Calculated properties

PBEsol on HSE06 geometries gives Zn on Ti's site in tetragonal SrTiO3 (I4/mcm) (charge -1, spin 1/2, about C1 symmetry, nucleus: Ti with 6 O at 1.86 to 2.04 Å, 1.96 Å from the atom with the most spin) (remark: this charge is never the stable one; some of the distortion may be the host's own) a ⁴⁷Ti Fermi contact term a_iso of 3.00 MHz, a ⁴⁷Ti anisotropic hyperfine coupling b (A∥ = a + 2b) of 0.15 MHz, a nuclear quadrupole coupling constant C_Q of ⁴⁷Ti of 22.0 MHz and a Voronoi atomic spin population ρ of -0.021 electrons.